First-principles data

At the r²SCAN+rVV10 level, cubic TlRaBiTeO6 (F-43m) shows a calculated density of 9.25 g cm⁻³, an energy above the convex hull of competing phases of 26 meV atom⁻¹ and an energy of cohesion of 4.24 eV atom⁻¹.
According to DFT-r2SCAN, Rb2GeW3O12 (P4332) has a calculated band-gap energy of 3.59 eV.